We ran r2SCAN+rVV10 on rearranged OH-terminated amorphous InGaZnO4 with 5.2 OH/nm² replaced by Br (periodic surface cell, 1.16 nm² in area) (remark: a rebuilt layer, which a real surface needn't reach; one patch of a glass that a learned potential made) and found that its avg. Bader partial charge prior to modification, surface Ga binding 1 added Br is 1.94 e, its avg. Bader partial charge, surface Ga carrying 1 added Br, after modification is 1.82 e, its pre-modification average Ga–O back-bond distance (bonds that remain unbroken) at surface Ga sites that bind 1 added Br is 1.901 Å and its mean bond distance from surface Ga carrying 1 added Br to its back-bonded O neighbours, intact bonds, after modification is 1.874 Å.
We ran optB88-vdW//r2SCAN+rVV10 on the reaction [C6H6N]* + MoOCl4 → Cl* + [C6H6N]MoOCl3 at a full inhibitor layer of aniline (bound by aniline + OH* → C6H6N* + H2O; 4.5 per nm²) on amorphous Al2O3 with 7.2 OH per nm² (1.11 nm² cell) (remark: not checked against measurements; a higher saddle may lie on the way; from a constrained structure, not a true saddle; one patch of a glass that a learned potential made; the constraint may raise the top; the slab has a lower form) and found that its apparent barrier (transition state vs. separated reactants) is 2.81 eV.
We ran ωB97X-D3(BJ) on gaseous BCl2(NSi2H6) (name: dichloro(disilylamino)borane) and found that its B–Cl distance (center to ligand) is 1.766 Å, its r(B-N) is 1.402 Å, its bond angle ∠(Cl–B–Cl) is 117 degrees and its chlorine–boron–nitrogen angle is 121 degrees.
We ran transition-state theory on RPBE//r2SCAN+rVV10 on the reaction SiH4(g) → SiH3* + H* (dissociative adsorption; SiH3 goes to the As atom and H to the Ga atom) at two bonded surface atoms (bare Ga and bare As) on clean GaAs(110) (1.35 nm² cell) (remark: r2SCAN+rVV10 missed its lab check on barriers; a lower path may exist) and found that its decadic logarithm of the rate per available site in 1/s, from the gas phase over the barrier, at 1 Torr and 400 °C is -7.0, its decadic logarithm of the rate per available site in 1/s, from the gas phase over the barrier, at 1 Torr and 550 °C is -5.1 and its decadic logarithm of the rate per available site in 1/s, from the gas phase over the barrier, at 1 Torr and 700 °C is -3.7.
We ran BEEF-vdW on rescaled rev-vdW-DF2 geometries on Ru(0001) with one top-layer Ru atom replaced by Mg (remark: the same calculation in rev-vdW-DF2 missed its lab check on pure metals) and found that its E_f(Mg_Ru) with respect to solid Mg and Ru is -0.96 eV and its E_segr from a like site at 4.2 Å depth to this site (negative if exothermic) is -1.54 eV.
When interstitial O2 in an amorphous In–Ga–Zn oxide with atomic ratio In:Ga:Zn = 1:1:2 (charge -2, as a peroxide ion, with O bonded to Zn at 1.96 Å, In at 2.40 Å, and O bonded to Zn at 1.90 Å, Zn at 2.04 Å) is calculated with DFT-r2SCAN (remark: a learned potential made the glass), the distance between the two bonded oxygen atoms is 1.495 Å, the largest harmonic vibrational wavenumber with only the defect atoms free to move is 853 1/cm and the Bader charge averaged over those O atoms is -0.70 e.
When an ordered monolayer of the phosphonic acid C11H25O4P (R-PO(OH)2 → RPO3H* + H*, R = 11-hydroxyundecyl, H* on a surface anion) on HfO2(001) (monoclinic, clean surface) (2.53 molecules/nm², 2 per cell) is calculated with BEEF-vdW on rev-vdW-DF2 geometries (remark: this kind of calculation missed its lab check; such changes were mostly too negative; protons moved, so the layer isn't quite the equation's product; includes a rearrangement of the surface), the ΔΦ (vacuum level shift, no band bending) is -1.38 eV.
We ran ωB97M-V/SMD//B3LYP-D4 with no outer waters on the reaction [Cu(H2O)4]⁺ + C2H3N3 ⇌ [Cu(C2H3N3)(H2O)2]⁺ + 2 H2O in water (ligand, in any protonation state: 1,2,3-triazole) (remark: this method missed its lab check; the method's mean absolute error on like measurements is 8.1 log units) and found that its log K for binding at 25 °C is 4.9 and its ΔG°_rxn(25 °C) is -27.9 kJ/mol.
When ruthenium at the silicon position (RuSi) in hexagonal Ti3SiC2 (space group P63/mmc) is calculated with DFT-r2SCAN (remark: not checked against measurements), the dissolution energy of Ru with elemental bulk Ru and Si as reference states is 0.72 eV.
When vacancy-compensated Sc-doped Pca2₁ HfO2, Sc on 6.25% of cation sites and vacancies on 1.56% of O sites (ε_biax = +1%, (111) film, one Hf30Sc2O63 SQS, monodomain, axes: 1 long, 3 along P (P = 0 in fluorite)) is calculated with DFT-r2SCAN (remark: not checked against measurements), the clamped-film piezoelectric coefficient d33,f along the film normal is -0.94 pm/V.
When gaseous P(OMe)3 (name: trimethoxyphosphine) is calculated with ωB97X-D3(BJ), the ZPVE is 3.530 eV.
When the band of the bend of OH bonded to Si (3 modes per cell) at the reacting site after the step O-H* + HfCl4 → O-HfCl3* + HCl on SiO2 (amorphous, surface OH: 4.1 nm⁻²) (computational cell 1.5 nm² in area) is calculated with DFT-PBEsol (remark: such values missed their lab check in r2SCAN+rVV10; one small patch, and a learned potential made the glass; the product may have lower forms), the ω_harm (intensity-weighted mean) is 874 1/cm.
We ran rev-vdW-DF2 on the dissociation of adsorbed SiH2I2 into adsorbed SiH2I and I on Cu(111) (remark: this method missed its lab check; it probably has a faster way to split) and found that its saddle-point energy with respect to the gaseous reactant is -2.08 eV.
When the gas-phase ligand exchange Pt(CH3)2(cod) + AlCl3 → Pt(CH3)(cod)Cl + Al(CH3)Cl2 (cod: 1,5-cyclooctadiene) is calculated with transition-state theory with Eckart tunneling on ωB97M-V//ωB97X-D3(BJ) (remark: not checked against measurements; part of the path wasn't followed, so the barrier may be higher; overstated, as the saddle lies below the reactants), the log₁₀ of the rate coefficient in cm³ molecule⁻¹ s⁻¹ at 100 °C in the high-pressure limit is -10.7, the log₁₀ of the rate coefficient in cm³ molecule⁻¹ s⁻¹ at 200 °C in the high-pressure limit is -10.3, the log₁₀ of the rate coefficient in cm³ molecule⁻¹ s⁻¹ at 300 °C in the high-pressure limit is -10.4 and the log₁₀ of the rate coefficient in cm³ molecule⁻¹ s⁻¹ at 400 °C in the high-pressure limit is -11.1.
When the aqueous cleavage of the Si-N bond of Si(NH2)2(OH)-NHSiH3 (a cluster model of silicon nitride) by acetic acid (plus 3 explicit H2O, etchant conc. 1 M, proceeding associatively) is calculated with ωB97M-V/C-PCM//B3LYP-D4 (remark: this method missed its lab check; in ωB97M-V/SMD it lies below a neighboring minimum, so is no barrier from that side), the Gibbs free energy of TS3 (H transfer) relative to the separated reactants at 25 °C is 0.5 kJ/mol.
When an O atom (neighbours Ga at 1.93 Å (which has 3 O), In at 2.07 Å (4 O), In at 2.09 Å (5 O), Zn at 2.21 Å (5 O); 2.95 Å from the defect) at an O vacancy holding one H (charge +1; as H on metal; the missing O was bonded to 1 In, 1 Ga and 1 Zn; nearest metals Ga at 1.9 Å, Zn at 2.3 Å, In at 2.6 Å, Zn at 3.0 Å and In at 3.5 Å) in amorphous InGaZnO_x (In/Ga/Zn molar ratio 4/2/3) is calculated with HSE06 ΔSCF on r2SCAN geometries (remark: not checked against measurements; a learned potential made the glass; without the cell's charged background, about 0.2 eV higher per unit of positive charge), the O 1s XPS binding energy shift vs. the mean over O atoms in the defect-free film is 0.51 eV.
We ran r2SCAN-D4//ωB97X-D3(BJ) on the dissociative attachment process e + SiHFI2 → I⁻ + SiHFI in the gas phase (remark: not checked against measurements) and found that its minimum energy thermochemically required for the reaction at 0 K is 0.06 eV.
We ran DFT (LDA) on polar orthorhombic ZrO2 with Ce substituting for 6.25% of the cations (film orientation (111), biaxial strain 0%, one Zr30Ce2O64 SQS, switching path: uniform, via Pbcm, oxygen through the cation planes) (remark: the same calculation in r2SCAN+rVV10 missed its lab check; real films switch at far lower fields) and found that its intrinsic coercive field from max. dE/dP along the path, forward switching is 14.6 MV/cm and its intrinsic coercive field from the maximum slope of the switching path, backward is 14.7 MV/cm.
When the Mg + V system (two neutral atoms in free space) (lowest electronic state found, head-on collision, vs. center-of-mass energy) is calculated with scalar-relativistic Hartree-Fock (remark: not checked against measurements), the r_min at 1 eV is 2.446 Å, the r_min at 3 eV is 1.981 Å, the r_min at 10 eV is 1.538 Å, the r_min at 30 eV is 1.197 Å, the r_min at 100 eV is 0.906 Å and the r_min at 300 eV is 0.632 Å.
When an isolated pair of neutral Ru and Bi atoms (lowest electronic state found, head-on collision, by centre-of-mass energy) is calculated with scalar-relativistic MP2 (remark: not checked against measurements), the r_min at 300 eV is 1.009 Å.
We ran r2SCAN+rVV10 on the band of the symmetric N-H stretch of weakly hydrogen-bonded NH2 bonded to Si (7 modes per cell) at the reacting site before the step N-H* + MoCl5 → N-MoCl4* + HCl on NH2/NH-terminated β-Si3N4(0001) (6.0 NH2 nm⁻², 6.0 NH nm⁻²) (computational cell 1.5 nm² in area) (remark: such values missed their lab check in r2SCAN+rVV10) and found that its ω_harm (intensity-weighted mean) is 3499 1/cm and its ν̃_harm with H replaced by ²H is 2529 1/cm.
We ran ωB97M-V/SMD//B3LYP-D4 on the cleavage of the Ti–O bond by aqueous F⁻ in the Ti(OH)2F-OTi(OH)3 cluster model of TiO2 (3 extra explicit H2O, [etchant] = 1 M, incoming ligand coordinates to the metal first) (remark: this method missed its lab check; the metal has fewer neighbors than in many solids, so may react far more easily than its film; the metal may hold too few waters; ωB97M-V's barriers on metals are below measured ones; forms with a further bridge, which can be much lower, were left out) and found that its free energy of activation ΔG_act (25 °C, max. rise from reactants or any prior minimum) is 46.2 kJ/mol and its log₁₀(k_TST/s⁻¹) per bond (25 °C, [etchant] = 1 M) is 4.7.
When a surface Si atom (bonded to 3 Si, and to Cl of the adsorbate; 1.5 Å below the adsorbate-free surface's top heavy atom) beside reacted ZrCl4 (split into Cl3FZr (with F from the slab, on F) and Cl (on Si)) on Si(100)-(2×1), with one F on each dimer atom (coverage 0.85 per nm²) is calculated with r2SCAN on r2SCAN+rVV10 geometries (remark: other products may be lower), the Si Bader charge (ground state) is 0.77 e and the final-state partial charge on Si from Bader analysis, including the charge of the core hole is -0.49 e.
We ran r2SCAN+rVV10 on OH-covered anatase TiO2(001) with 4.7 nm⁻² on-top OH, after one-for-one F-for-OH exchange of 0.8 OH nm⁻² (periodic surface cell, 1.28 nm² in area) and found that its avg. Bader partial charge prior to modification, surface Ti binding 1 added F is 2.32 e, its avg. Bader partial charge, surface Ti carrying 1 added F, after modification is 2.35 e, its pre-modification average Ti–O back-bond distance (bonds that remain unbroken) at surface Ti sites that bind 1 added F is 1.918 Å and its mean bond distance from surface Ti carrying 1 added F to its back-bonded O neighbours, intact bonds, after modification is 1.912 Å.